* polar orthorhombic HfO2 (Pca2_1, #29), oxygen vacancy paired with titanium replacing hafnium, charge +1, spin 1/2, on the O site with 4 Hf at a mean 2.18 Å, about C1 symmetry, nucleus: O with 1 Ti at 1.91 Å and 2 Hf at 2.12 to 2.13 Å, 1.91 Å from the atom with the most spin: r2SCAN on HSE06 geometries (remark: the electron may be partly the host's own) e²qQ/h for ¹⁷O 1.51 MHz, integrated spin magnetization in the atom's Voronoi volume -0.006 electrons